Simulation summary

[HSE06@PBE] zincblende gallium nitride in F-43m, ε_biax = +1.5% in the (001) plane: calculated band gap = 2.6 eV [lab value: unstrained GaN (zinc blende, F-43m): band gap = 3.28 eV (direct)]